DFT results

Ga₇Sn₆ in R3̄m was studied in r2SCAN, where its mean Bader basin volume (Ga) equals 19.3 Å³ and its mean Bader basin volume (Sn) equals 26.8 Å³.
Within r2SCAN, La₂Ni₄AgAs₃ in P4̄m2 is found to have a mean Bader basin volume (La) of 20.5 Å³, a mean Bader basin volume (Ni) of 13.6 Å³, a mean Bader basin volume (Ag) of 17.8 Å³ and a mean Bader basin volume (As) of 19.9 Å³.
Within r2SCAN, Y₄SiCBi in Cmcm is found to have a mean Bader basin volume (Y) of 17.2 Å³, a mean Bader basin volume (Si) of 43.1 Å³, a mean Bader basin volume (C) of 17.9 Å³ and a mean Bader basin volume (Bi) of 46.2 Å³.
Within r2SCAN+rVV10, Ga₃Se₄ in P4̄3m is found to have a mean Bader basin volume (Ga) of 16.2 Å³ and a mean Bader basin volume (Se) of 32.1 Å³.